{"compound": "La₃LuCu₂O₈", "space_group": "P4mm, No. 99", "method": "r2SCAN+U", "lutetium 4f occupation number per atom": 14, "occupied Lu 4f band centre relative to the VBM [eV]": -2.23, "copper 3d occupation number per atom": 9.2, "occupied Cu 3d band centre relative to the VBM [eV]": -3.92, "oxygen 2p occupation number per atom": 4.9, "occupied O 2p band centre relative to the VBM [eV]": -1.88}
{"compound": "Sc₄Pd₃Ge", "space_group": "R3̄m, No. 166", "method": "r2SCAN", "scandium 3d occupation number per atom": 1.8, "Sc 3d-band center vs. EF (occupied states) [eV]": -2.45, "palladium 4d occupation number per atom": 9.3, "Pd 4d-band center vs. EF (occupied states) [eV]": -3.68, "germanium 4s occupation number per atom": 1.5, "Ge 4s-band center vs. EF (occupied states) [eV]": -8.97}
{"compound": "N-melilite (Y₂Si₃O₃N₄)", "method": "r2SCAN", "nitrogen 2p occupation number per atom": 4.5, "occupied N 2p band centre relative to the VBM [eV]": -2.51}
{"compound": "ThPuP₂", "space_group": "R3̄m, No. 166", "method": "r2SCAN", "thorium 6d occupation number per atom": 2.6, "thorium 5f occupation number per atom": 0.5, "Th 5f-band center vs. EF (occupied states) [eV]": -2.21, "plutonium 6d occupation number per atom": 2.3, "plutonium 5f occupation number per atom": 5.3, "Pu 5f-band center vs. EF (occupied states) [eV]": -1.11}
{"compound": "Ca₃Au₄Al₂", "space_group": "C2/m, No. 12", "method": "r2SCAN", "gold 5d occupation number per atom": 9.7, "Au 5d-band center vs. EF (occupied states) [eV]": -4.99, "aluminum 3p occupation number per atom": 2.7, "Al 3p-band center vs. EF (occupied states) [eV]": -2.80}
{"compound": "Ho₃Pd₂Ga₉", "space_group": "Immm, No. 71", "method": "r2SCAN", "gallium 4p occupation number per atom": 2.2, "Ga 4p-band center vs. EF (occupied states) [eV]": -3.97}
{"compound": "Y2Ru2In", "space_group": "P4/mbm", "method": "r2SCAN", "indium 5p occupation number per atom": 2.2, "In 5p-band center vs. EF (occupied states) [eV]": -2.51}
{"compound": "PtAgAu", "space_group": "P3m1, No. 156", "method": "r2SCAN", "platinum 5d occupation number per atom": 9.1, "Pt 5d-band center vs. EF (occupied states) [eV]": -2.75, "silver 4d occupation number per atom": 9.9, "Ag 4d-band center vs. EF (occupied states) [eV]": -4.61, "gold 5d occupation number per atom": 9.7, "Au 5d-band center vs. EF (occupied states) [eV]": -4.37}
{"compound": "TiPt₃Zn₂", "space_group": "P4/mmm, No. 123", "method": "r2SCAN", "titanium 3d occupation number per atom": 2.8, "Ti 3d-band center vs. EF (occupied states) [eV]": -2.48, "platinum 5d occupation number per atom": 9.2, "Pt 5d-band center vs. EF (occupied states) [eV]": -3.84, "zinc 3d occupation number per atom": 10, "Zn 3d-band center vs. EF (occupied states) [eV]": -7.59}
{"compound": "CdIrAsO6", "space_group": "P-31c", "method": "r2SCAN", "arsenic 4p occupation number per atom": 1.1, "As 4p-band center vs. EF (occupied states) [eV]": -6.83, "oxygen 2p occupation number per atom": 4.9, "O 2p-band center vs. EF (occupied states) [eV]": -4.30}
{"compound": "Sr₂PdPt₃In₄", "space_group": "P4̄m2, No. 115", "method": "r2SCAN", "palladium 4d occupation number per atom": 9.5, "Pd 4d-band center vs. EF (occupied states) [eV]": -2.94, "platinum 5d occupation number per atom": 9.2, "Pt 5d-band center vs. EF (occupied states) [eV]": -3.09, "indium 5s occupation number per atom": 1.3, "In 5s-band center vs. EF (occupied states) [eV]": -5.79}
{"compound": "Zr2ZnGe2", "space_group": "C2/m", "method": "r2SCAN", "germanium 4p occupation number per atom": 3.2, "Ge 4p-band center vs. EF (occupied states) [eV]": -3.73}
{"compound": "Hf₂AlSn", "space_group": "P2₁/m, No. 11", "method": "r2SCAN", "tin 5p occupation number per atom": 2.9, "Sn 5p-band center vs. EF (occupied states) [eV]": -3.35}
{"compound": "LaSn3Se6", "space_group": "P21/m", "method": "r2SCAN+rVV10", "selenium 4p occupation number per atom": 4.5, "Se 4p-band center vs. EF (occupied states) [eV]": -2.93}
{"compound": "Rb₂Co₂PtS₄", "space_group": "Fmmm, No. 69", "method": "r2SCAN", "sulfur 3p occupation number per atom": 4.7, "occupied S 3p band centre relative to the VBM [eV]": -4.03}
{"compound": "Y3Cu3Zn", "space_group": "C2/m", "method": "r2SCAN", "yttrium 4d occupation number per atom": 2.2, "Y 4d-band center vs. EF (occupied states) [eV]": -1.85, "copper 3d occupation number per atom": 9.7, "Cu 3d-band center vs. EF (occupied states) [eV]": -3.30, "zinc 3d occupation number per atom": 9.9, "Zn 3d-band center vs. EF (occupied states) [eV]": -7.46}